{"formula": "Ta", "sg": "Im3̄m", "case": "free-standing 0.98 nm diameter [111] nanowire, 12 atoms/cell", "xc": "PBEsol on rescaled r2SCAN geometries", "remark": "not checked against measurements", "E − E_bulk per atom at 0 K [eV atom⁻¹]": 1.274, "surface excess energy based on nominal area at 0 K [J/m^2]": 2.81}
{"formula": "Pt", "sg": "Fm-3m", "case": "free-standing 1.11 nm thick (110) film, 8 atomic layers", "xc": "r2SCAN on rescaled PBEsol geometries", "remark": "not checked against measurements", "E − E_bulk per atom at 0 K [eV atom⁻¹]": 0.358, "surface excess energy based on nominal area at 0 K [J/m^2]": 2.09}
{"formula": "IrSi", "sg": "Pnma", "case": "free-standing 0.42 nm diameter [001] nanowire, wire stoichiometry Ir₃Si₃, 6 atoms in the 1D unit cell", "xc": "RPBE on rescaled r2SCAN geometries", "remark": "not checked against measurements; partly reconstructed from the ideal cut", "E − E_bulk per atom at 0 K [eV atom⁻¹]": 1.596, "surface excess energy based on nominal area at 0 K [J/m^2]": 1.84}
{"formula": "Au", "sg": "Fm3̄m", "case": "free-standing 0.73 nm thick (110) film, number of atomic layers N = 5", "xc": "r²SCAN", "remark": "not checked against measurements", "E − E_bulk per atom at 0 K [eV atom⁻¹]": 0.327, "surface excess energy based on nominal area at 0 K [J/m^2]": 1.09}
{"formula": "Al₃Sc", "sg": "Pm3̄m", "case": "free-standing 1.31 nm diameter [111] nanowire, wire stoichiometry Al₄₂Sc₁₄, 56 atoms in the 1D unit cell", "xc": "RPBE on rescaled r2SCAN geometries", "remark": "not checked against measurements", "E − E_bulk per atom at 0 K [eV atom⁻¹]": 0.458, "surface excess energy based on nominal area at 0 K [J/m^2]": 1.38}
{"formula": "NTa", "sg": "P6̄m2", "case": "free-standing 1.23 nm diameter [10-10] nanowire, wire stoichiometry Ta₂₈N₂₈, 56 atoms in the 1D unit cell", "xc": "r²SCAN", "remark": "not checked against measurements; magnetic here, unlike the bulk, perhaps spuriously", "E − E_bulk per atom at 0 K [eV atom⁻¹]": 0.759, "surface excess energy based on nominal area at 0 K [J/m^2]": 3.46}
{"formula": "AlNi", "sg": "Pm3̄m", "case": "free-standing 0.85 nm diameter [111] nanowire, wire stoichiometry Al₁₂Ni₁₂, 24 atoms in the 1D unit cell", "xc": "PBEsol on rescaled r2SCAN geometries", "remark": "not checked against measurements", "E − E_bulk per atom at 0 K [eV atom⁻¹]": 0.750, "surface excess energy based on nominal area at 0 K [J/m^2]": 2.18}
{"formula": "Cu", "sg": "Fm3̄m", "case": "free-standing 1.99 nm diameter [110] nanowire, 69 atoms/cell", "xc": "PBEsol on rescaled r2SCAN geometries", "remark": "not checked against measurements", "E − E_bulk per atom at 0 K [eV atom⁻¹]": 0.256, "surface excess energy based on nominal area at 0 K [J/m^2]": 1.80}
{"formula": "TiAl", "sg": "P4/mmm", "case": "free-standing 0.69 nm thick (111) film, indices of the four-atom cell, 3 atomic layers", "xc": "r²SCAN", "remark": "not checked against measurements; magnetic here, unlike the bulk, perhaps spuriously", "E − E_bulk per atom at 0 K [eV atom⁻¹]": 0.498, "surface excess energy based on nominal area at 0 K [J/m^2]": 1.72}
{"formula": "NiSi", "sg": "Pnma", "case": "free-standing 0.67 nm thick (010) film, 4 atomic layers", "xc": "PBEsol on rescaled r2SCAN geometries", "remark": "not checked against measurements", "E − E_bulk per atom at 0 K [eV atom⁻¹]": 0.474, "surface excess energy based on nominal area at 0 K [J/m^2]": 2.14}
{"formula": "AsNb", "sg": "I4₁md", "case": "free-standing 0.69 nm thick (100) film, number of atomic layers N = 4", "xc": "r²SCAN", "remark": "not checked against measurements", "E − E_bulk per atom at 0 K [eV atom⁻¹]": 0.733, "surface excess energy based on nominal area at 0 K [J/m^2]": 2.30}
{"formula": "Co", "sg": "Fm-3m", "case": "free-standing 2.2 nm thick (111) film, 11 atomic layers", "xc": "RPBE on rescaled PBEsol geometries", "remark": "not checked against measurements", "E − E_bulk per atom at 0 K [eV atom⁻¹]": 0.114, "surface excess energy based on nominal area at 0 K [J/m^2]": 1.84}
{"formula": "PTa", "sg": "I4₁md", "case": "free-standing 2.28 nm thick (001) film, 16-atomic-layer slab, asymmetrically terminated, topmost layer Ta", "xc": "r²SCAN", "remark": "not checked against measurements; magnetic here, unlike the bulk, perhaps spuriously", "E − E_bulk per atom at 0 K [eV atom⁻¹]": 0.223, "surface excess energy based on nominal area at 0 K [J/m^2]": 2.59}
{"formula": "ZrN", "sg": "Fm-3m", "case": "free-standing 0.23 nm thick (100) film, 1 atomic layer", "xc": "RPBE on rescaled r2SCAN geometries", "remark": "not checked against measurements", "E − E_bulk per atom at 0 K [eV atom⁻¹]": 1.073, "surface excess energy based on nominal area at 0 K [J/m^2]": 1.61}
{"formula": "NiSi₂", "sg": "Fm3̄m", "case": "free-standing 0.62 nm thick (111) film, 6-atomic-layer slab, Si-terminated on both sides, unrelaxed spacing of 0.78 Å to the subsurface Ni layer", "xc": "RPBE on rescaled r2SCAN geometries", "remark": "not checked against measurements", "E − E_bulk per atom at 0 K [eV atom⁻¹]": 0.247, "surface excess energy based on nominal area at 0 K [J/m^2]": 0.91}
{"formula": "AlPt", "sg": "P2₁3", "case": "free-standing 1.18 nm diameter [111] nanowire, wire stoichiometry Al₃₂Pt₃₂, 64 atoms in the 1D unit cell", "xc": "r²SCAN", "remark": "not checked against measurements", "E − E_bulk per atom at 0 K [eV atom⁻¹]": 0.639, "surface excess energy based on nominal area at 0 K [J/m^2]": 2.09}
{"formula": "Ir", "sg": "Fm-3m", "case": "free-standing 0.44 nm thick (111) film, 2 atomic layers", "xc": "PBEsol on rescaled r2SCAN geometries", "remark": "not checked against measurements", "E − E_bulk per atom at 0 K [eV atom⁻¹]": 1.076, "surface excess energy based on nominal area at 0 K [J/m^2]": 2.71}
{"formula": "Nb", "sg": "Im3̄m", "case": "free-standing 2.97 nm thick (111) film, number of atomic layers N = 31", "xc": "RPBE on rescaled r2SCAN geometries", "remark": "not checked against measurements", "E − E_bulk per atom at 0 K [eV atom⁻¹]": 0.170, "surface excess energy based on nominal area at 0 K [J/m^2]": 2.18}
{"formula": "Pd₂Si", "sg": "P6̄2m", "case": "free-standing 1.12 nm thick (10-10) film, 14-atomic-layer slab, Pd-terminated on both sides, unrelaxed spacing of 0.34 Å to the subsurface Si layer", "xc": "PBEsol on rescaled r2SCAN geometries", "remark": "not checked against measurements", "E − E_bulk per atom at 0 K [eV atom⁻¹]": 0.267, "surface excess energy based on nominal area at 0 K [J/m^2]": 1.72}
{"formula": "RhSi", "sg": "Pnma", "case": "free-standing 0.64 nm thick (001) film, 8 atomic layers, both faces Si-terminated and cut 0.93 Å above the next Rh layer", "xc": "PBEsol on rescaled r2SCAN geometries", "remark": "not checked against measurements", "E − E_bulk per atom at 0 K [eV atom⁻¹]": 0.627, "surface excess energy based on nominal area at 0 K [J/m^2]": 2.36}
{"formula": "TiSi2", "sg": "Fddd", "case": "free-standing 0.95 nm diameter [010] nanowire, with a the shortest axis and c the longest, 42 atoms per repeat, as Ti14Si28", "xc": "RPBE on rescaled r2SCAN geometries", "remark": "not checked against measurements; partly reconstructed from the ideal cut", "E − E_bulk per atom at 0 K [eV atom⁻¹]": 0.621, "surface excess energy based on nominal area at 0 K [J/m^2]": 1.66}
{"formula": "Si₂W", "sg": "I4/mmm", "case": "free-standing 1.36 nm thick (110) film, number of atomic layers N = 6", "xc": "PBEsol on rescaled r2SCAN geometries", "remark": "not checked against measurements", "E − E_bulk per atom at 0 K [eV atom⁻¹]": 0.315, "surface excess energy based on nominal area at 0 K [J/m^2]": 2.57}
{"formula": "CoSi₂", "sg": "Fm3̄m", "case": "free-standing 0.62 nm diameter [110] nanowire, wire stoichiometry Co₃Si₆, 9 atoms in the 1D unit cell", "xc": "PBEsol on rescaled r2SCAN geometries", "remark": "not checked against measurements", "E − E_bulk per atom at 0 K [eV atom⁻¹]": 1.134, "surface excess energy based on nominal area at 0 K [J/m^2]": 2.25}
{"formula": "RhAl", "sg": "Pm-3m", "case": "free-standing 1.46 nm diameter [100] nanowire, 38 atoms per repeat, as Al19Rh19", "xc": "RPBE on rescaled r2SCAN geometries", "remark": "not checked against measurements", "E − E_bulk per atom at 0 K [eV atom⁻¹]": 0.458, "surface excess energy based on nominal area at 0 K [J/m^2]": 1.98}
{"formula": "Os", "sg": "P6₃/mmc", "case": "free-standing 0.69 nm thick (11-20) film, number of atomic layers N = 5", "xc": "r²SCAN", "remark": "not checked against measurements", "E − E_bulk per atom at 0 K [eV atom⁻¹]": 1.091, "surface excess energy based on nominal area at 0 K [J/m^2]": 4.26}
{"formula": "Ru", "sg": "P6₃/mmc", "case": "free-standing 0.62 nm diameter [2-1-10] nanowire, 6 atoms/cell", "xc": "r²SCAN", "remark": "not checked against measurements; magnetic here, unlike the bulk, perhaps spuriously", "E − E_bulk per atom at 0 K [eV atom⁻¹]": 1.795, "surface excess energy based on nominal area at 0 K [J/m^2]": 3.28}
{"formula": "Al", "sg": "Fm3̄m", "case": "free-standing 2.66 nm diameter [110] nanowire, 99 atoms/cell", "xc": "PBEsol on rescaled r2SCAN geometries", "remark": "not checked against measurements", "E − E_bulk per atom at 0 K [eV atom⁻¹]": 0.165, "surface excess energy based on nominal area at 0 K [J/m^2]": 1.09}
{"formula": "Mo₃Si", "sg": "Pm3̄n", "case": "free-standing 0.42 nm diameter [111] nanowire, wire stoichiometry Mo₆Si₂, 8 atoms in the 1D unit cell", "xc": "r²SCAN", "remark": "not checked against measurements; partly reconstructed from the ideal cut", "E − E_bulk per atom at 0 K [eV atom⁻¹]": 2.424, "surface excess energy based on nominal area at 0 K [J/m^2]": 2.79}
{"formula": "RuSi", "sg": "Pm-3m", "case": "free-standing 1.24 nm thick (110) film, 6 atomic layers", "xc": "PBEsol on rescaled r2SCAN geometries", "remark": "not checked against measurements", "E − E_bulk per atom at 0 K [eV atom⁻¹]": 0.238, "surface excess energy based on nominal area at 0 K [J/m^2]": 1.91}
{"formula": "AlCo", "sg": "Pm3̄m", "case": "free-standing 0.4 nm thick (110) film, number of atomic layers N = 2", "xc": "PBEsol", "remark": "not checked against measurements", "E − E_bulk per atom at 0 K [eV atom⁻¹]": 0.891, "surface excess energy based on nominal area at 0 K [J/m^2]": 2.53}
{"formula": "Ru₂Si", "sg": "Pnma", "case": "free-standing 0.4 nm thick (010) film, number of atomic layers N = 2", "xc": "PBEsol on rescaled r2SCAN geometries", "remark": "not checked against measurements", "E − E_bulk per atom at 0 K [eV atom⁻¹]": 1.029, "surface excess energy based on nominal area at 0 K [J/m^2]": 2.56}
{"formula": "MoP", "sg": "P6̄m2", "case": "free-standing 0.8 nm thick (0001) film, 5-atomic-layer slab with two P-terminated surfaces", "xc": "PBEsol on rescaled r2SCAN geometries", "remark": "not checked against measurements", "formation energy per atom relative to the bulk compound at 0 K (chemical potential of excess atoms taken from black phosphorus) [eV atom⁻¹]": 0.347, "0 K surface excess energy per nominal area with a black phosphorus reservoir for off-stoichiometric atoms [J/m^2]": 1.55}